DFT results

formula; case; functional; remark; harmonic vibrational frequency [1/cm]
α-cristobalite SiO₂(101) surface with 4.9 single silanol groups per nm²; loss peak (mostly the umbrella of CH3 bonded to Si) in the infrared difference spectrum (after less before, reacting groups only, field normal to the surface, 20 cm-1 line width) of the step O-SiMe3* + Al2Me6 → O-Al2Me5* + SiMe4 (earlier: SiMe3(NMe2) binds at O-H and loses NMe2 as HNMe2), 1.6 nm² cell; r2SCAN+rVV10; "such values missed their lab check in r2SCAN+rVV10; the product may have lower forms"; 1274